Task: estimate the r²SCAN result for LuBO3 in P31.
Answer: net magnetic moment μ 0.0 Bohr magnetons per atom

Task: estimate the r²SCAN result for GeN4SnZn2 in Pmn21.
Answer: net magnetic moment μ 0.0 Bohr magnetons per atom

Task: estimate the r²SCAN result for Al2Ni2ScTa in Cmc21.
Answer: net magnetic moment μ 0.0 Bohr magnetons per atom

Q: What does r2SCAN+rVV10 give for AlBr3Mg3Te3 in R3?
A: The net magnetic moment μ is 0.0 Bohr magnetons per atom.

Q: What does r²SCAN give for Hf6CoGe2 in P-62m?
A: The net magnetic moment μ is 0.0 Bohr magnetons per atom.

Q: What does r²SCAN give for OTi3W in Pm-3m?
A: The net magnetic moment μ is 0.0 Bohr magnetons per atom.

Q: What does r²SCAN give for AlHfReTi in F-43m?
A: The net magnetic moment μ is 0.0 Bohr magnetons per atom.

Task: estimate the GGA-PBEsol result for Cd2In3O12Sn3 in R3.
Answer: net magnetic moment μ 0.0 Bohr magnetons per atom

Q: What does r2SCAN+rVV10 give for ClF2In3 in P4/nmm?
A: The net magnetic moment μ is 0.0 Bohr magnetons per atom.

Task: estimate the r²SCAN result for AlCo4Mn3 in Im-3m.
Answer: net magnetic moment μ 1.5 Bohr magnetons per atom

Q: What does r²SCAN give for Ta5B6 in Cmmm?
A: The net magnetic moment μ is 0.0 Bohr magnetons per atom.

Q: What does r²SCAN give for LaYScAlO6 in P21?
A: The net magnetic moment μ is 0.0 Bohr magnetons per atom.

Q: What does GGA-PBEsol give for YBiHf2O8 in P2?
A: The net magnetic moment μ is 0.0 Bohr magnetons per atom.

Q: What does r²SCAN give for MgO4V3 in C2/m?
A: The net magnetic moment μ is 0.0 Bohr magnetons per atom.

Q: What does r²SCAN give for C2Ta3 in P-3m1?
A: The net magnetic moment μ is 0.0 Bohr magnetons per atom.

Q: What does GGA-PBEsol give for ReW4 in I4/mmm?
A: The net magnetic moment μ is 0.0 Bohr magnetons per atom.

Q: What does r²SCAN give for C4ReW3 in P-6m2?
A: The net magnetic moment μ is 0.0 Bohr magnetons per atom.

Task: estimate the HSE06+D3 result for BN in F-43m.
Answer: net magnetic moment μ 0.0 Bohr magnetons per atom

Task: estimate the GGA-PBEsol result for CaCo2O4 in Pmmn.
Answer: net magnetic moment μ 0.0 Bohr magnetons per atom

Task: estimate the r2SCAN+rVV10 result for N2TaY in P63/mmc.
Answer: net magnetic moment μ 0.0 Bohr magnetons per atom

Task: estimate the revTPSS result for AlB16Cr4Mn3 in P3m1.
Answer: net magnetic moment μ 0.0 Bohr magnetons per atom

Task: estimate the r²SCAN result for NTi4Zr in C2/c.
Answer: net magnetic moment μ 0.0 Bohr magnetons per atom

Task: estimate the r²SCAN result for Fe4HfSb4Ti3 in P-43m.
Answer: net magnetic moment μ 0.3 Bohr magnetons per atom